Simulation summary

SG4 gives Ti<sub>3</sub>Ru in Immm a density of states within about 0.2 eV of the Fermi energy of 1.115 states/eV per atom and a mean Fermi velocity ⟨v<sub>F</sub>⟩ of 2.602 10⁵ m/s.

HSE06 predicts that the (100) surface of Au8Al in C2/m (8.8 Å film) (remark: doubtful: it includes the strain energy of another functional's geometry) has a specific surface energy of 0.98 J m-2.

PET-MAD-S 1.6+D3(BJ) (machine-learned potential) predicts that ordered Sr<sub>0.5</sub>Ca<sub>0.5</sub>InAlTe<sub>2</sub>Se<sub>2</sub> in P2 has a bulk modulus B<sub>0</sub> of 29 GPa.

TASK predicts that MgCd<sub>2</sub>SSe<sub>2</sub>(010) surface in Cmc2<sub>1</sub> (d<sub>slab</sub> = 3.6 Å) has an ionization energy of 6.04 eV.